DFT results

Task: estimate the HSE12s result for the GaCdSbTe (11-20) surface (R3m) (8.8 Å film).
Answer: ionization potential 5.37 eV